We ran DFT-r2SCAN on Ta13O33 (P2/m) and found that its magnetic moment is 0.00 μB per atom.
When Ni(NO3)2 (Pa-3) is calculated with r²SCAN+U+rVV10, the density is 3.05 g cm⁻³ and the ΔE vs. competing phases is -130 meV per atom.
We ran r²SCAN+rVV10 on a (010) slab of SrTaO₂N (strontium tantalum oxynitride) (Cmcm) and found that its semi-local DFT ionization potential (IP) is 3.44 eV and its semilocal electron affinity χ = E_vac − EC is 2.20 eV.
When Ba1 Ge1 O1 Ru1 (P4/nmm) is calculated with r²SCAN+rVV10, the E_f is -1.49 eV/atom.
We ran r²SCAN+rVV10 on K1 O4 Pt1 V1 (C2/m) and found that its B0 is 31 GPa.
When Ag7 Bi8 Br48 Cs16 Ir1 (I4/m) is calculated with HSEsol, the magnetic moment is 0.00 μB per atom.
We ran DFT-r2SCAN on Nb3Ir5 (Fmm2) and found that its shear modulus is 149 GPa and its tensile modulus is 382 GPa.
When Pd15 Se2 (P-4m2) is calculated with r²SCAN+rVV10 (remark: the magnetic order is undecided), the magnetic moment is 0.21 μB per atom.
When Co3 Mn4 O14 (Cc) is calculated with r²SCAN+U+rVV10 (remark: the magnetic order is undecided), the magnetic moment is 0.62 μB per atom.
When a Hᵢ center in N36 Zn17 Zr18 (P3m1) is calculated with DFT-r2SCAN, the H binding energy (one added atom) is 2.23 eV, the volume occupied by a single inserted H atom is 0.2 Å3 and the change in total magnetic moment of the cell on adding one H atom is 0.00 Bohr magnetons.
When Cs1 Cu2 Pa1 S4 (C2/m) (elements: Cs and Pa) is calculated with DFT-HSE06, the energy cost of the most favourable interchange of one cesium atom and one protactinium atom is 5.29 eV.
When In5 Li1 Se8 (P4₃32) is calculated with r²SCAN+rVV10, the E_f is -0.76 eV/atom.
When Bi12 Ge1 O24 Ru1 Y2 (R-3) is calculated with DFT-r2SCAN, the B0 is 67 GPa.
When Ga1 In1 O12 W3 (P2₁3) is calculated with DFT-PBEsol, the shear modulus is 22 GPa and the tensile modulus is 56 GPa.
When Ga1 Ge3 Ti2 (Pmma) is calculated with DFT-r2SCAN, the E_f is -0.46 eV/atom.
We ran DFT-HSE06 on Ag1 C32 Co8 Li7 O32 (R3m) and found that its calculated fundamental gap including spin–orbit effects is 4.62 eV.
We ran DFT-r2SCAN on a (310) slab of Cu1 In2 Sn2 (P4bm) and found that its work function φ is 4.09 eV.
When Cu2 Hg1 O4 (I4₁/a) is calculated with r²SCAN+U+rVV10, the shear modulus is 44 GPa and the tensile modulus is 121 GPa.
When a (001) slab of ordered W₀.₇₅Mo₀.₂₅O₃ (P-1) is calculated with r²SCAN+U+rVV10, the ionization potential (IP) is 8.01 eV.
We ran DFT-r2SCAN on Ca1 Os6 Ru45 W4 (P-6m2) and found that its cell volume per atom is 13.8 Å^3/atom.
We ran r²SCAN+rVV10 on a (30-32) slab of In₂TeO₆ (indium tellurate) (P321) and found that its surface energy σ is 1.59 J/m^2.
We ran r²SCAN+U on Co2 Cu1 H1 O4 (P2₁/m) and found that its E_f is -1.13 eV/atom.
We ran DFT-r2SCAN on Au1 Co2 Pt1 Ta3 (Cmmm) and found that its shear modulus is 48 GPa and its tensile modulus is 134 GPa.
When Bi9 O16 V1 (P-4) is calculated with DFT-r2SCAN, the cell volume per atom is 16.6 Å^3/atom.